First-principles data

Calculations on a hafnium–fluorine defect pair (Hf_La–F_O) in hexagonal La2O3 in P-3m1, no. 164 (charge -1, spin 1/2, on the O site with 6 La at a mean 2.73 Å, about C1 symmetry, nucleus: La with 7 O at 2.32 to 2.73 Å, 3.85 Å from the atom with the most spin) with r2SCAN on HSE06 geometries (remark: the cell is far too small for this state; the isotropic part lacks core polarization) yield a ¹³⁹La Fermi contact hyperfine coupling of 24.0 MHz and an anisotropic HF constant b of ¹³⁹La (defined by A∥ = a + 2b) of -0.42 MHz.